Computed values

Calculations on K₄SeTe (No. 166) with PET-OMat-S (machine-learned potential) yield a formation enthalpy of -1.07 eV per atom.